DFT (r2SCAN) gives the scandium iridium boride ScIr3B (Pm-3m, #221) an E_form of -0.70 eV per atom.
optB86b-vdW gives the rubidium gold iodide RbAuI4 (P21/c, #14) an E_form of -0.56 eV per atom.